Computed values

* 1T-zirconium ditelluride: vdW-DF-cx near-Fermi-level density of states (DOS, window half-width ≈ 0.4 eV) 0.306 states/eV per atom
* ordered Sr0.2Ca0.8S(1 0 0) slab (space group C2/m), d_slab = 11.6 Å: DFT (LDA) calculated VBM–CBM gap 1.38 eV
* Pt3SSe3Te2 (space group Cm), neutral Te-on-Se antisite defect (TeSe) (site 1 of 3), 27-atom supercell, elemental reference states: HSE06+D3(BJ) (remark: doubtful: it includes the strain energy of another functional's geometry) formation energy E_f 0.05 eV
* As2O8Zn3 (space group P-1): SCAN+rVV10 (remark: doubtful: it includes the strain energy of another functional's geometry) formation energy -1.57 eV/atom
* ZnO (zinc(II) oxide) (space group R3m): DSH calculated maximum gap around the Fermi energy 3.630 eV, calculated energy separation between the highest filled and lowest empty states 3.630 eV [experiment: ZnO (phase not stated): band gap = 3.2 eV (probably optical gap)]
* HfTa3C2As2 (space group P3m1), (11-20) surface, 8.3 Å film: DFT-PBEsol near-Fermi-level density of states (DOS, window half-width ≈ 0.2 eV) 0.480 states/eV per atom
* L21 InPd2Zr(1 1 0) slab, d_slab = 9.2 Å: DFT-PBEsol surface energy σ 1.52 J/m2
* MgNiSn2(1 0 0) slab (space group Cmmm), d_slab = 11.5 Å: HSE12s near-Fermi-level density of states (DOS, window half-width ≈ 0.2 eV) 0.384 states/eV per atom
* In2Sb2S3Te3 (space group Pm), sheet, 1 layer: DFT (LDA) calculated VBM–CBM gap 0.00 eV
* Th3P4-type As4Pa3, neutral interstitial As (As_i), calculated in a cell of 28 atoms: r2SCAN+SOC near-Fermi-level density of states (DOS, window half-width ≈ 0.4 eV) 1.518 states/eV per atom
* ordered W0.5Mo0.5STe (space group Pmm2), Fe-on-Mo substitution (FeMo) (10-fold site), 1/4 substitution: sX-LDA calculated maximum gap around the Fermi energy 0.534 eV, calculated energy separation between the highest filled and lowest empty states 0.534 eV
* LaIrGe (space group P213): hybrid DFT (HSE06) near-Fermi-level density of states (DOS, window half-width ≈ 0.4 eV) 0.272 states/eV per atom
* Ni11SiY (space group C2/m), neutral Y-on-Ni antisite defect (YNi) (next to 12 Ni, 1 Si and 1 Y), 26-atom supercell, elemental reference states: r2SCAN+rVV10 (remark: doubtful: it includes the strain energy of another functional's geometry) formation energy E_f -0.60 eV
* Mo15Nb8PbTi8 (space group Immm): vdW-DF3-opt1 near-Fermi-level density of states (DOS, window half-width ≈ 0.4 eV) 1.061 states/eV per atom
* Au5Ga2Zn2(1 0 0) slab (space group C2/m), d_slab = 13.8 Å: HSEsol calculated VBM–CBM gap 0.00 eV
* Ga7Zr3(1 0 0) slab (space group C2/m), d_slab = 15.0 Å: PET-OMat-S (machine-learned potential) surface energy σ 1.24 J/m2